DFT results

1. SnS-type monolayer of SiGeSe<sub>2</sub> (Si and Se above, Ge and Se below), optimized after seeding polar displacements: r²SCAN+rVV10 (remark: not checked against measurements; the polarization's branch is taken from another method; another form is lower than the polar one) in-plane component of the 2D polarization 558 pC/m, Z<sub>eff</sub> per metal atom over its polar displacement 4.4 e